Simulation summary

DFT (PBE) predicts that In2 Pt8 Te1 [P4/mmm] (-3% biaxial strain in the (001) plane) has a near-Fermi-level density of states (DOS, window half-width ≈ 0.4 eV) of 0.456 states/eV per atom. DFT (PBEsol) predicts that H1 I1 La2 Se2 [Pmm2] (+1% biaxial strain in the (100) plane) has a maximum distance from La to its first-shell neighbors of 2.398 angstrom and a strain perpendicular to the (100) plane of -0.364 %. DFT (PBEsol) predicts that Lu1 Nb1 O8 Sc1 Ta1 [P2] has an atomic volume of 11.9 A^3/atom. DFT-LDA predicts that Re1 S4 W1 [P-6m2] (at 6 GPa) has an atomic volume of 15.4 A^3/atom.